Hf₅Al₄ (space group #193)
functional: DFT (r2SCAN)
length of lattice vector a: 8.300 Å
cell length c: 5.763 Å
mass per unit volume: 9.661 g/cm3
avg. NN distance rNN: 2.819 Å